At the PBEsol+DMFT at 600 K with U = 4.4 eV and a fixed double counting, paramagnetic level, FeNbCl6 (space group C2) (u: 4.4, double counting: fixed, kelvin: 600) shows a DMFT long-time local moment along one axis in the paramagnetic state, maximum over sites of 3.7 μB and a maximum DMFT instantaneous local moment √⟨m_z²⟩ of 3.74 μB.

At the PBEsol+DMFT at 600 K, paramagnetic level, KBa₂CuO₂Cl₃ (space group #123) (double counting: following, kelvin: 600) shows a DMFT long-time local moment along one axis in the paramagnetic state, maximum over sites of 0.8 μB and a maximum DMFT instantaneous local moment √⟨m_z²⟩ of 0.92 μB.

At the PBEsol+DMFT at 600 K, paramagnetic level, melanothallite (Cu₂OCl₂) (double counting: following, kelvin: 600) shows a DMFT long-time local moment along one axis in the paramagnetic state, maximum over sites of 0.8 μB and a maximum DMFT instantaneous local moment √⟨m_z²⟩ of 0.91 μB.

At the PBEsol+DMFT at 600 K with a fixed double counting, paramagnetic level, Cu₂NiSn₃S₈ (space group #166) (double counting: fixed, kelvin: 600) shows a DMFT long-time local moment along one axis in the paramagnetic state, maximum over sites of 1.2 μB and a maximum DMFT instantaneous local moment √⟨m_z²⟩ of 1.39 μB.

According to PBEsol+DMFT at 600 K with U = 7 eV and a fixed double counting, paramagnetic, LiCo2FeS4 (space group C2) (u: 7.0, double counting: fixed, kelvin: 600) has a DMFT long-time local moment along one axis in the paramagnetic state, maximum over sites of 2.8 μB and a maximum DMFT instantaneous local moment √⟨m_z²⟩ of 3.02 μB.

According to PBEsol+DMFT at 600 K, paramagnetic, SrLaCoO₄ (space group #12) (double counting: following, kelvin: 600) has a DMFT long-time local moment along one axis in the paramagnetic state, maximum over sites of 3.6 μB and a maximum DMFT instantaneous local moment √⟨m_z²⟩ of 3.66 μB.

At the PBEsol+DMFT at 600 K, paramagnetic level, MnTiSe₂ (space group #164) (double counting: following, kelvin: 600) shows a DMFT long-time local moment along one axis in the paramagnetic state, maximum over sites of 4.7 μB and a maximum DMFT instantaneous local moment √⟨m_z²⟩ of 4.76 μB.

According to PBEsol+DMFT at 600 K with a fixed double counting, paramagnetic, LaTiSe₃ (space group #63) (double counting: fixed, kelvin: 600) has a DMFT long-time local moment along one axis in the paramagnetic state, maximum over sites of 0.8 μB and a maximum DMFT instantaneous local moment √⟨m_z²⟩ of 1.58 μB.

At the PBEsol+DMFT at 600 K, paramagnetic level, CsCuF₃ (space group #140) (double counting: following, kelvin: 600) shows a DMFT long-time local moment along one axis in the paramagnetic state, maximum over sites of 0.9 μB and a maximum DMFT instantaneous local moment √⟨m_z²⟩ of 0.97 μB.

At the PBEsol+DMFT at 600 K, paramagnetic level, RbMnCl₃ (space group #221) shows a DMFT long-time local moment along one axis in the paramagnetic state, maximum over sites of 4.9 μB and a calculated energy gap of the paramagnetic state from dynamical mean-field theory of 4.2 eV.

According to PBEsol+DMFT at 600 K, paramagnetic, Ca₂CuO₃ (space group #47) (double counting: following, kelvin: 600) has a DMFT long-time local moment along one axis in the paramagnetic state, maximum over sites of 0.5 μB and a maximum DMFT instantaneous local moment √⟨m_z²⟩ of 0.85 μB.

At the PBEsol+DMFT at 600 K, paramagnetic level, VBr₃ (space group #193) (double counting: following, kelvin: 600) shows a DMFT long-time local moment along one axis in the paramagnetic state, maximum over sites of 2.0 μB.

According to PBEsol+DMFT at 600 K, paramagnetic, Na₂NiIO₆ (space group #1) (double counting: following, kelvin: 600) has a DMFT long-time local moment along one axis in the paramagnetic state, maximum over sites of 1.0 μB and a maximum DMFT instantaneous local moment √⟨m_z²⟩ of 1.35 μB.

According to PBEsol+DMFT at 600 K, paramagnetic, Ca₃Cu₂O₄F₂ (space group #139) (double counting: following, kelvin: 600) has a DMFT long-time local moment along one axis in the paramagnetic state, maximum over sites of 0.3 μB and a maximum DMFT instantaneous local moment √⟨m_z²⟩ of 0.82 μB.

At the PBEsol+DMFT at 600 K, paramagnetic level, BaCoTeO₆ (space group #149) (double counting: following, kelvin: 600) shows a DMFT long-time local moment along one axis in the paramagnetic state, maximum over sites of 1.0 μB and a maximum DMFT instantaneous local moment √⟨m_z²⟩ of 1.55 μB.

At the PBEsol+DMFT at 1200 K with U = 6 eV and a fixed double counting, paramagnetic level, Ni₇O₈ (space group #225) (u: 6.0, double counting: fixed, kelvin: 1200) shows a DMFT long-time local moment along one axis in the paramagnetic state, maximum over sites of 1.8 μB and a maximum DMFT instantaneous local moment √⟨m_z²⟩ of 1.82 μB.